Simulation summary

Q: What does r²SCAN ΔSCF on r²SCAN+rVV10 geometries give for a surface Si atom (bonded to 3 Si, and to O of the adsorbate; 0.2 Å above the adsorbate-free surface's top heavy atom) beside reacted RuO4 (split into HO3Ru (with H from the slab, on Si) and O (on Si)) on Si(110) slab with every first-layer Si singly terminated by H (coverage 0.80 per nm²) (remark: its lab check passed, but had no case like this; other products may be lower)?
A: The BE(Si 2p3/2) relative to E_vac of the surface prior to adsorption (single-line experimental calibration) is 104.63 eV, the Si 2p3/2 chemical shift referenced to the substrate's own Si 2p3/2 line is 0.74 eV, the initial-state component of the Si 2p3/2 binding energy shift with respect to the substrate line is 0.37 eV and the final-state relaxation term in BE(Si 2p3/2) − BE(substrate Si 2p3/2) is 0.37 eV.